NiCu3V12 (space group I4/mmm, no. 139) by hybrid DFT (HSE06) -> density of states within about 0.4 eV of the Fermi level 0.794 states/eV per atom